Computed values

According to r²SCAN+D3(BJ), Zr2GeSbTe2 (P-4m2) has a density of 7.593 g/cm³, a mean distance to the nearest neighbour of 2.941 Å, a lattice constant a of 4.010 Å, a lattice constant c of 8.597 Å and a mean distance from the Sb site to its 8 nearest neighbours of 2.896 Å.
At the r²SCAN level, InZr3Bi5 (P6/mmm) shows a density of 8.228 g/cm³, a mean distance to the nearest neighbour of 3.187 Å, a lattice constant a of 6.065 Å, a lattice constant c of 9.081 Å and a mean distance from the Zr site to its 10 nearest neighbours of 3.075 Å.
According to r²SCAN, Hf7Mo (P4/mmm) has a density of 13.01 g/cm³, a mean distance to the nearest neighbour of 3.017 Å, a lattice constant a of 3.282 Å, a lattice constant c of 15.95 Å and a mean distance from the Hf site to its first shell of neighbours of 3.158 Å.
At the GGA-PBEsol level, Hg$_{3}$Pb$_{4}$S$_{3}$Se$_{4}$ (R3m) shows a density of 8.841 g/cm³, a mean distance to the nearest neighbour of 2.883 Å, a lattice constant a of 4.140 Å, a lattice constant c of 69.96 Å and a mean distance from the Hg site to its 6 nearest neighbours of 2.816 Å.
According to GGA-PBEsol, CrFeAl (I4mm) has a density of 6.538 g/cm³, a mean distance to the nearest neighbour of 2.401 Å, a lattice constant a of 2.754 Å, a lattice constant c of 9.031 Å and a mean distance from the Cr site to its 12 nearest neighbours of 2.557 Å.
According to r²SCAN+rVV10, RuTeCl (P1) has a density of 6.322 g/cm³, a mean distance to the nearest neighbour of 2.458 Å, a lattice constant a of 6.239 Å, a lattice constant b of 6.908 Å and a lattice constant c of 7.410 Å.
According to GGA-PBEsol, CaCoZn3 (Pm-3m) has a density of 5.271 g/cm³, a mean distance to the nearest neighbour of 2.453 Å, a lattice constant a of 4.530 Å and a mean distance from the Ca site to its 12 nearest neighbours of 3.203 Å.
At the r²SCAN level, intermetallic Mg$_{2}$Y$_{3}$Sn (P$\bar{3}$m1) shows a density of 4.496 g/cm³, a mean distance to the nearest neighbour of 3.186 Å, a lattice constant a of 5.320 Å, a lattice constant c of 6.540 Å and a mean distance from the Sn site to its 8 nearest neighbours of 3.249 Å.
At the GGA-PBEsol level, Lu$_{4}$SnSiS$_{2}$ (I$\bar{4}$m2) shows a density of 8.636 g/cm³, a mean distance to the nearest neighbour of 2.736 Å, a lattice constant a of 5.610 Å, a lattice constant c of 11.13 Å and a mean distance from the Lu site to its 6 nearest neighbours of 2.798 Å.
At the HSE06 level, Ag3AlGa2S6 (P31m) (P31m order with 33% unlike pairs) shows a density of 5.042 g/cm³, a mean distance to the nearest neighbour of 2.429 Å, a lattice constant a of 6.155 Å and a lattice constant c of 13.70 Å.
At the HSE06+D3 level, LuScH2Br4 (P-6) shows a density of 5.410 g/cm³, a mean distance to the nearest neighbour of 2.426 Å, a lattice constant a of 6.343 Å and a lattice constant c of 14.31 Å.
At the HSE06 level, Cs2KGaF6 (Fm-3m) (+2% uniaxial strain along [001]) shows a density of 4.311 g/cm³, a mean distance to the nearest neighbour of 2.244 Å, a shortest distance from Ga to its first shell of neighbours of 1.913 Å, a longest distance from Ga to its first shell of neighbours of 1.928 Å and a mean transverse strain of -0.469 %.